Calculated properties

1. orthorhombic magnesium tin oxide MgSn$_{3}$O$_{4}$ in Pmm2: HSE06 calculated smallest direct gap 2.508 eV, hole mass (harmonic mean over directions) 0.551 m_e
2. VFeO3 in R3c: HSE03 (remark: doubtful) calculated band gap 1.2 eV
3. trigonal ordered Ge$_{0.5}$Sn$_{0.5}$S$_{1.5}$Te$_{0.5}$ in P3m1: r²SCAN+D3(BJ) lowest optical phonon at the zone centre (negative if imaginary) 26.60 cm⁻¹
4. cubic W in Pm$\bar{3}$n: GFN1-xTB (tight binding) lowest optical phonon at the zone centre (negative if imaginary) 45.01 cm⁻¹
5. monoclinic KRbCdZn$_{2}$Se$_{4}$ in Cm: r2SCAN mean electron effective mass 0.21 electron masses
6. tetragonal Ag$_{2}$CdSiSe$_{4}$ in I$\bar{4}$2m, uniaxial [001] strain of -0.5%: PBEsol lowest optical phonon at the zone centre (negative if imaginary) 25.75 cm⁻¹
7. orthorhombic ordered RbAuSe$_{1.5}$S$_{0.5}$ in Amm2: mTASK mean electron effective mass 0.77 electron masses
8. monoclinic magnesium lanthanum titanium oxide MgLa$_{2}$TiO$_{6}$ in C2/m: MACE-MPA-0+D3(BJ) (machine-learned potential) formation energy -3.5 eV per atom